With r2SCAN, we obtain for Ru2YB2 (I4/mmm) a d_NN(Ru–B) of 2.10 Å and a d_NN(Y–B) of 2.97 Å.
Calculations on AlInCs2Se4 (C2) with r2SCAN+rVV10 yield a ΔE_f of -1.24 eV atom⁻¹.
Calculations on C12H13NO4 (P-1) with HSE06 yield a theoretical minimum direct band gap of 3.47 eV and a theoretical band gap including spin-orbit coupling of 3.11 eV.
Calculations on SrNiZnGe2 (I-4m2) with r2SCAN yield a (ρλ)_max (worst transport axis) of 14.8 ×10⁻¹⁶ Ω m².
Calculations on AlMgCaBa (F-43m) with r2SCAN yield a ΔE_f of -0.09 eV atom⁻¹.
Calculations on AlMgSr3 (Cmcm) with r2SCAN yield a hyperbolic bandwidth of 0.00 eV and an average interband ε₂ between 800 and 2500 nm of 32.
Calculations on Rh5Zr6Mg (Immm) with r2SCAN yield a d_NN(Zr–Rh) of 2.66 Å and a d_NN(Mg–Zr) of 2.88 Å.
With r2SCAN + spin-orbit coupling, we obtain for AlSrH5 (Pbcm) a valence-band spin splitting Δ_v of 0.00 meV, a k-linear spin-splitting coefficient of the valence band of 0.00 eV Å, a CB spin splitting of 0.00 meV and a k-linear conduction-band spin-splitting coefficient of 0.00 eV Å.
With r2SCAN, we obtain for GaYbLiF6 (P-31c) an asymmetry parameter of the electric field gradient at F of 0.35.
Calculations on monoclinic FeAsO4 (P21/c) with r2SCAN+U yield an average Bader volume of Fe of 8.6 Å3, an average Bader volume of As of 7.3 Å3 and an average Bader volume of O of 14.8 Å3.
With r2SCAN, we obtain for W5V4Ta (P4/mmm) a cell volume per atom of 14.9 A^3/atom.
With r2SCAN+rVV10, we obtain for ScCuBaTeSe2 (Cmcm) a mean net atomic charge of Ba from Bader analysis of 1.43 e, a mean net atomic charge of Cu from Bader analysis of 0.22 e, a mean net atomic charge of Sc from Bader analysis of 1.77 e, a mean net atomic charge of Te from Bader analysis of -1.01 e and a mean net atomic charge of Se from Bader analysis of -1.20 e.
Calculations on Pd4Mg2ScY (R-3m) with r2SCAN yield a mean net atomic charge of Y from Bader analysis of 1.70 e, a mean net atomic charge of Sc from Bader analysis of 1.63 e, a mean net atomic charge of Mg from Bader analysis of 1.55 e and a mean net atomic charge of Pd from Bader analysis of -1.61 e.
Calculations on Al2Ag2MgSr (P-3m1) with r2SCAN (remark: metallic, and in good metals electrons carry most of the heat) yield a ratio of bulk to shear moduli (K/G) of 1.68, a longitudinal wave velocity of 4.63 km/s, a transverse wave speed c_T of 2.67 km/s, a mean sound velocity v_m of 2.96 km/s, a Debye temp. of 312 K and a glass limit of κ_lat of 0.70 W/(m·K).
Calculations on C13H19ClINO (P-1) with r2SCAN+rVV10 yield an E_hull of 140 meV/atom, an atomisation energy per atom of 4.49 eV atom⁻¹, a D_calc of 1.63 g/cm^3 and a heat of formation with spin-orbit effects included of -0.185 eV atom⁻¹.
Calculations on Ca7CoN6 (Pbcn) with r2SCAN yield an electron effective mass m* of 5.20 m₀.